First-principles data

Crystal  Symmetry  Theory  Spectral reflectance R(λ) at 450 nm [%]  Spectral reflectance R(λ) at 550 nm [%]  Spectral reflectance R(λ) at 633 nm [%]  Spectral reflectance R(λ) at 650 nm [%]
ZrMnCoP<sub>2</sub>  I-4m2, no. 119  r2SCAN meta-GGA  44  46  45  46
LiGe  I4<sub>1</sub>/a, no. 88  r2SCAN meta-GGA  49  51  51  50
Sc<sub>3</sub>RuPd<sub>2</sub>  P4/mmm, no. 123  r2SCAN meta-GGA  38  41  53  55
BaMg<sub>4</sub>AgZn<sub>2</sub>  R-3m, no. 166  r2SCAN meta-GGA  71  73  69  67